According to r²SCAN+D3(BJ), ScSi2 (Cmcm) has a formation energy of -0.57 eV per atom.
At the HSE06 level, Ba2La2O2SeS2 (C2/m) shows a bulk modulus of 38 GPa.
At the HSE06 level, Nb2Co3Rh3 (Fmmm) shows a density of states within about 0.4 eV of the Fermi level of 0.413 states/eV per atom and an energy of mixing from NbRh3 and NbCo3 in the Pm-3m structure of 38.72 meV/atom.
According to r²SCAN, Ca3ZnAl3Cd2 (P-62m) has a phonon-limited resistivity at 300 K of 20.5 μΩ cm.
At the SCAN0 level, YSH (P63/mmc) shows a volume of 15.0 Å³ per atom.
According to LDA, half-Heusler TiPdGe (under biaxial strain of -1.5% in the (110) plane) has a theoretical smallest direct gap of 1.409 eV.
According to optPBE-vdW, ordered Cd0.5Zn0.5S0.25Se0.75 (R3m) (remark: without LO-TO splitting) has a highest zone-center phonon of 271 cm⁻¹.
According to LDA, ordered CdS0.75Te0.125Se0.125 (Pm) has an electron effective mass of 0.08 electron masses.
According to rSCAN, NaInGeF6 (P312) has a theoretical band gap of 4.04 eV.
At the MACE-MPA-0+D3(BJ) (machine-learned potential) level, ordered Ba0.5Sr0.5YSe3 (Cm) (remark: doubtful: it relaxed to a cell whose proportions differ from the given one's by over 8%) shows a shear modulus (Hill average) of 16.47 GPa, a Young's modulus (Hill average) of 42.78 GPa, a Poisson's ratio (Hill average) of 0.299, a longitudinal speed of sound in a polycrystal of 3.470 km/s, a transverse speed of sound in a polycrystal of 1.859 km/s and an elastic Debye temperature of 197.8 K.
At the RS-DDH level, chalcostibite CuSbS2 (-2.4% uniaxial deformation along [010]) shows a theoretical smallest direct gap of 1.658 eV. Experiment gives unstrained CuSbS2 (Pnma) a smallest direct gap of 1.6 eV (300 K, optical absorption).
At the HSE06+D3(BJ) level, ordered In0.25Ga0.75Te0.5Se0.5 (R3m) (under biaxial strain of +1% in the (0001) plane) shows a theoretical smallest direct gap of 0.643 eV, an energy relative to the unstrained cell of 1.644 meV/atom and a mean in-plane stress, positive in tension of 0.954 GPa.
According to PBEsol, PbGeSi (C2/m) (in the unit cell of SnGeSi) has a density of states within about 0.2 eV of the Fermi level of 0.132 states/eV per atom.
According to SevenNet-l3i5+D3(BJ) (machine-learned potential), ordered Mg0.4Cd0.6S (Imm2) has a volume of 24.0 Å³ per atom.
According to r²SCAN, Sr2TiSnO6 (I4/m) has a mean electronic relative permittivity of 4.534 and a long-wavelength refractive index (mean over directions) of 2.129.
At the MS-B86bl level, MgYGaGe2 (P3m1) shows a theoretical band gap of 0.00 eV.
According to r²SCAN, Y2ErAuZn2 (P-3m1) has a theoretical band gap of 0.00 eV.
At the PET-OMat-S (machine-learned potential) level, ordered ZnGePSb0.5As0.5 (P1) shows a bulk modulus of 60 GPa.
At the r²SCAN level, ScAgZnAl (F-43m) (+1% biaxial strain in the (001) plane) shows a volume of 17.0 Å³ per atom.
At the r²SCAN level, CsN3 (P4/mmm) shows an electron effective mass of 0.71 electron masses.
According to optB88-vdW, Nb2C (Pnnm) has a density of states within about 0.2 eV of the Fermi level of 0.467 states/eV per atom.
At the PBEsol level, Li2TiN2 (P-3m1) (+2.4% uniaxial strain along [1-100]) shows an energy relative to the unstrained cell of 5.041 meV/atom and a uniaxial stress, positive in tension of 7.911 GPa.
According to SevenNet-0 (machine-learned potential), SrGaB2S6 (R-3) has a bulk modulus of 46 GPa.
According to r²SCAN, ordered Cd0.4Mg0.4Zn0.2Se (R3m) has a density of 4.585 g/cm³, a mean distance to the nearest neighbour of 2.561 Å, a lattice constant a of 4.211 Å, a lattice constant c of 51.90 Å and a mean distance from the Mg site to its 4 nearest neighbours of 2.574 Å.